Calculated properties

oxygen vacancy in amorphous In–Ga–Zn–O (In:Ga:Zn = 2:1:1), 171-atom supercell, sample 7
functional: HSE06 (relaxed in HSE06) + transition-state theory with r2SCAN prefactors
remark: a learned potential made the glass; not checked against measurements; corrected for the glass's own relaxation
log10 D_0 (cm²/s), q = +2, 100–400 °C: -1.3

H interstitial in amorphous In-Ga-Zn-O (In:Ga:Zn = 2:2:1), 168-atom supercell, sample 5
functional: HSE06 (relaxed in HSE06) + transition-state theory with r2SCAN prefactors
remark: a learned potential made the glass; the activation energy is too high, to judge by measurements
log10 D_0 (cm²/s), q = +1, 100–400 °C: -0.7

H interstitial in amorphous In-Ga-Zn-O (In:Ga:Zn = 5:1:3), 168-atom supercell, sample 6
functional: HSE06 + transition-state theory with r2SCAN prefactors
remark: a learned potential made the glass; the activation energy is too high, to judge by measurements
log10 D_0 (cm²/s), q = +1, 100–400 °C: -0.8

H interstitial in amorphous In-Ga-Zn-O (In:Ga:Zn = 1:1:4), 156-atom supercell, sample 2
functional: DD-PBE0 + transition-state theory with r2SCAN prefactors
remark: a learned potential made the glass; the activation energy is too high, to judge by measurements
log10 D_0 (cm²/s), q = +1, 100–400 °C: -1.6

interstitial H in amorphous In-Zn oxide (In:Zn = 2:1), 168-atom sample no. 3
functional: HSE06 + transition-state theory with r2SCAN prefactors
remark: a learned potential made the glass; the activation energy is too high, to judge by measurements
log10 D_0 (cm²/s), q = +1, 100–400 °C: -1.7